{"compound": "barium rhodium silicide BaRh₂Si₂", "space_group": "P2₁/c", "system": "(0 1 0) surface, 13.3 Å thin film", "method": "PET-OMAD-S (machine-learned potential)", "surface energy [J m-2]": 1.27}
{"compound": "TiCoSn intermetallic", "space_group": "Pnma", "system": "(1 0 0) surface, 12.4 Å thin film", "method": "HISS", "calculated band gap [eV]": 0.00}